Simulation summary

PBEsol predicts that KFe2IO6 (R3) has an energy of formation of -1.08 eV/atom.
LAK predicts that Th2NBiO (No. 156) (remark: doubtful: it includes the strain energy of another functional's geometry) has an energy of formation of -2.21 eV/atom.
r2SCAN+SOC gives SnIn2Hf (No. 119) an energy of formation of -0.11 eV/atom.
LAK predicts that Mo3TaNb2 (No. 10) (remark: doubtful: it includes the strain energy of another functional's geometry) has an energy of formation of -0.03 eV/atom.
PBEsol gives LaTi2PdAu (I4mm) an energy of formation of -0.37 eV/atom.
As measured, MgO2 (Pa-3) has a formation enthalpy of -148.9 kcal/mol (298 K). r2SCAN+D3(BJ) gives cubic magnesium peroxide an energy of formation of -1.92 eV/atom.
r2SCAN+SOC predicts that GaZn2LiSr (No. 44) has an energy of formation of -0.22 eV/atom.
r²SCAN predicts that Cs4RbF5 (No. 12) has an energy of formation of -2.86 eV/atom.
vdW-DF-cx predicts that AlGaNi2 (No. 123) has an energy of formation of -0.55 eV/atom.
MACE-MPA-0+D3(BJ) (machine-learned potential) gives SrBaTe2O8 (No. 148) an energy of formation of -1.86 eV/atom.
r²SCAN gives InCo2Ti (No. 225) (remark: doubtful) an energy of formation of -0.25 eV/atom.
WC gives LaMg2Si2 (No. 123) an energy of formation of -0.51 eV/atom.
RPA@r2SCAN predicts that NaBrF4 (I-4) (remark: doubtful: it includes the strain energy of another functional's geometry) has an energy of formation of -1.53 eV/atom.
PBEsol gives BiAuSr2 (No. 225) an energy of formation of -0.84 eV/atom.
vdW-DF-cx gives InGaAt6 (C2) (remark: doubtful: it includes the strain energy of another functional's geometry) an energy of formation of -0.45 eV/atom.
r2SCAN+SOC gives Nb2TiCN2 (No. 107) an energy of formation of -1.24 eV/atom.